We ran DFT-PBEsol on the band of the antisymmetric deformation of CH3 bonded to C (mixed with the antisymmetric deformation of CH3 bonded to N; scissor of CH2 bonded to C and N; 8 modes per cell) at the reacting site after the step Hf(NEtMe)4 → Hf(NEtMe)3* + NEtMe* on bare Si(100), with buckled dimers (p(2×2)) (1.2 nm² cell) (remark: not checked against measurements; the product may have lower forms; rough, from few k-points) and found that its infrared intensity (per cell, summed over both in-plane directions) is 95 km/mol.

When the band of the bend of OH bonded to Si (mixed with the Si-O stretch of OH bonded to Si; one mode per cell) at the reacting site before the step O-HfCl3* + H2S → O-HfCl2(SH)* + HCl (earlier: HfCl4 binds at O-H and loses Cl as HCl) on SiO2(101) (α-cristobalite, 4.9 single silanols/nm²) (A_cell = 1.6 nm²) is calculated with r²SCAN+rVV10 (remark: not checked against measurements), the infrared intensity (per cell, field normal to the surface) is 49 km/mol.

We ran r²SCAN+rVV10 on the band of the up-and-down vibration of H bonded to three Ru (one mode per cell) at the reacting site after the step H2O → OH* + H* (H2O dissociates at a bond to H) on clean Ru(0001) (A_cell = 1.0 nm²) (remark: not checked against measurements; the product may have lower forms) and found that its infrared intensity (per cell, field normal to the surface) is 0.1 km/mol.

We ran DFT-PBEsol on the band of the antisymmetric deformation of CH3 bonded to N (mixed with the scissor of CH2 bonded to C and N; antisymmetric deformation of CH3 bonded to C; the higher in wavenumber of 2 such; 7 modes per cell) at the reacting site after the step Hf(NEtMe)4 → Hf(NEtMe)3* + NEtMe* on clean β-Si3N4(0001) surface (A_cell = 1.5 nm²) (remark: not checked against measurements; the product may have lower forms) and found that its infrared intensity (per cell, field normal to the surface) is 16 km/mol.

When the band of the antisymmetric Hf-Cl stretch of Cl bonded to Hf (2 modes per cell) at the reacting site after the step Ge-H* + HfCl4 → Ge-HfCl3* + HCl on 2×1-reconstructed (100) face of germanium with one hydrogen atom chemisorbed on every dimer atom (A_cell = 1.3 nm²) is calculated with DFT-PBEsol (remark: not checked against measurements; the product may have lower forms; rough, from few k-points), the infrared intensity (per cell, summed over both in-plane directions) is 160 km/mol.

We ran r²SCAN+rVV10 on the band of the Ga-O stretch of OH bonded to Ga (one mode per cell) at the reacting site after the step H2O(g) → OH* + H* (at an adatom and the nearest rest atom (bare Ga and bare Ga)) on clean GaN(0001)-2×2 with Ga adatoms (A_cell = 1.0 nm²) (remark: not checked against measurements; the product may have lower forms) and found that its infrared intensity (per cell, field normal to the surface) is 9.0 km/mol.

When the band of the rock of NH3 bonded to Al (6 modes per cell) on AlN(0001), with NH2 on three in four of the top Al atoms and NH3 on the rest (1.0 nm² cell) is calculated with DFT-PBEsol (remark: not checked against measurements; the slab has an unscreened polarization field), the infrared intensity (per cell, field normal to the surface) is 8.1 km/mol.

We ran DFT-PBEsol on the band of the O-H stretch of weakly hydrogen-bonded OH bonded to two Al (one mode per cell) at the reacting site after the step O-H* + O-HfCl3* → (O)2HfCl2* + HCl (earlier: HfCl4 binds at O-H and loses Cl as HCl) on hydroxylated α-Al2O3(0001) surface with 15.3 bridging OH groups per nm² (A_cell = 1.4 nm²) (remark: not checked against measurements; the product may have lower forms) and found that its infrared intensity (per cell, field normal to the surface) is 130 km/mol.

We ran r²SCAN+rVV10 on the band of the skeletal bend at C bonded to two C and N (mixed with the skeletal bend at CH bonded to two C; skeletal bend at Hf bonded to N and six O; the 3rd highest in wavenumber of 4 such; one mode per cell) at the reacting site after the step OH* + aniline → NHPh* + H2O on hydroxyl-terminated monoclinic HfO2(-111) with 2.3 terminal and 2.3 bridged OH per nm² (A_cell = 1.3 nm²) (remark: not checked against measurements; the product may have lower forms) and found that its infrared intensity (per cell, field normal to the surface) is 0.4 km/mol.

We ran DFT-PBEsol on the band of the Si-Si stretch of SiH2 bonded to two Si (mixed with the motion of the slab's own bonds; Si-Si stretch of SiH2 bonded to Si; one mode per cell) at the reacting site after the step Si2H6(g) → Si2H5* + H* (at the two atoms of one dimer (bare Si and bare Si)) on clean Si0.75Ge0.25(001)-2×1 (A_cell = 2.4 nm²) (remark: not checked against measurements; the product may have lower forms; rough, from few k-points) and found that its infrared intensity (per cell, summed over both in-plane directions) is 31 km/mol.